Formula; System; Theory; Remark; Result
a-HfAl₂O₅; one N2 molecule, at rest in the lowest-energy site of one cell, centered 0.98 Å from the nearest atom of the pristine glass, shortest contact N–Hf 2.36 Å; r²SCAN+rVV10; "a learned potential made the glass; bonds of the glass change; for the intact gas, which may also react with the glass"; "net AIM charge on the molecule -0.10 e; molecular bond length 1.113 Å; maximum displacement d_max of any glass atom 2.83 Å; E_strain (glass) 0.70 eV; strain energy remaining after removal of the gas 0.43 eV"
glassy SiO_x at x = 1.5 (Si₄₄O₆₆ structural model); one N2 molecule, at rest in the lowest-energy site of one cell, centered 3.05 Å from the nearest atom of the pristine glass, shortest contact N–O 2.95 Å; r²SCAN+rVV10; the glass is a bond-switching model; "net AIM charge on the molecule -0.01 e; molecular bond length 1.112 Å; maximum displacement d_max of any glass atom 0.10 Å; E_strain (glass) 0.01 eV"
a-GeSe; one H2O molecule, at rest in the lowest-energy site of one cell, centered 2.83 Å from the nearest atom of the pristine glass, shortest contact H–Se 2.36 Å; r²SCAN+rVV10; a learned potential made the glass; "net AIM charge on the molecule -0.03 e; longest intramolecular bond length 0.982 Å; maximum displacement d_max of any glass atom 0.27 Å; E_strain (glass) 0.12 eV"
a-TiO₂; one triplet O2 molecule, at rest in the lowest-energy site of one cell, centered 2 Å from the nearest atom of the pristine glass, shortest O–O contact 2.34 Å; r²SCAN+rVV10; "a learned potential made the glass; the search can miss sites where the gas takes an electron or reacts"; "net AIM charge on the molecule -0.06 e; spin population on the molecule normalised to that of the free molecule 0.95; molecular bond length 1.223 Å; maximum displacement d_max of any glass atom 0.46 Å; E_strain (glass) 0.45 eV"
a-Ta₃N₅; one N2 molecule, at rest in the lowest-energy site of one cell, centered 1.84 Å from the nearest atom of the pristine glass, shortest N–N contact 2.31 Å; r²SCAN+rVV10; "a learned potential made the glass; bonds of the glass change; for the intact gas, which may also react with the glass"; "net AIM charge on the molecule -0.13 e; molecular bond length 1.115 Å; maximum displacement d_max of any glass atom 0.72 Å; E_strain (glass) 0.84 eV"
organosilica glass (SiCOH) with equimolar CH3 and Si (model composition Si₂₂C₂₂O₃₃H₆₆); one NO molecule, at rest in the lowest-energy site of one cell, centered 1.07 Å from the nearest atom of the pristine glass, shortest contact O–H 2.72 Å; r²SCAN+rVV10; "the glass is a bond-switching model; the search can miss sites where the gas takes an electron or reacts"; "net AIM charge on the molecule -0.02 e; spin population on the molecule normalised to that of the free molecule 0.99; molecular bond length 1.166 Å; maximum displacement d_max of any glass atom 3.33 Å; E_strain (glass) 0.04 eV"
a-GeSe₂; one H2 molecule, at rest in the lowest-energy site of one cell, centered 3.56 Å from the nearest atom of the pristine glass, shortest contact H–Se 3.33 Å; r²SCAN+rVV10; a learned potential made the glass; "net AIM charge on the molecule -0.01 e; molecular bond length 0.748 Å; maximum displacement d_max of any glass atom 0.07 Å; E_strain (glass) 0.00 eV"
silicon-rich hydrogenated amorphous silicon nitride (SiN:H) with 13% H (modelled as Si52N56H16); one H2 molecule, at one cell's lowest site, centred 2.24 Å from the nearest atom of the undisturbed glass, closest contact H to H 2.16 Å, at rest; r²SCAN+rVV10; the glass is a bond-switching model; "net AIM charge on the molecule -0.01 e; molecular bond length 0.748 Å; maximum displacement d_max of any glass atom 0.06 Å; E_strain (glass) 0.00 eV"
a-ZrSiO₄; one H2O molecule, at rest in the lowest-energy site of one cell, centered 2.39 Å from the nearest atom of the pristine glass, shortest contact H–O 2.00 Å; r²SCAN+rVV10; "a learned potential made the glass; bonds of the glass change; for the intact gas, which may also react with the glass"; "net AIM charge on the molecule 0.05 e; longest intramolecular bond length 0.977 Å; maximum displacement d_max of any glass atom 0.46 Å; E_strain (glass) 0.56 eV"
amorphous Na2Si2O5; one H2 molecule, at one cell's bottleneck, in a ring of 2 Na, 3 Si and 5 O atoms, centred 1.74 Å from the nearest atom of the undisturbed glass, closest contact H to O 2.01 Å, at the transition state; r²SCAN+rVV10; "a learned potential made the glass; bonds of the glass change"; "net AIM charge on the molecule -0.03 e; molecular bond length 0.745 Å; maximum displacement d_max of any glass atom 0.77 Å; E_strain (glass) 0.27 eV"
a-LaAlO₃; one N2 molecule, at rest in the lowest-energy site of one cell, centered 2.5 Å from the nearest atom of the pristine glass, shortest contact N–O 2.54 Å; r²SCAN+rVV10; a learned potential made the glass; "net AIM charge on the molecule -0.10 e; molecular bond length 1.113 Å; maximum displacement d_max of any glass atom 0.28 Å; E_strain (glass) 0.27 eV"
Si₂₈B₆P₄O₇₅ glass (a borophosphosilicate with Si, B and P in the atomic proportions 14:3:2); one N2 molecule, at one cell's bottleneck, in a ring of 5 Si, 3 B, 2 P and 10 O atoms, centred 1.99 Å from the nearest atom of the undisturbed glass, closest contact N to B 2.56 Å, at the transition state; r²SCAN+rVV10; the glass is a bond-switching model; "net AIM charge on the molecule -0.03 e; molecular bond length 1.112 Å; maximum displacement d_max of any glass atom 0.83 Å; E_strain (glass) 0.67 eV"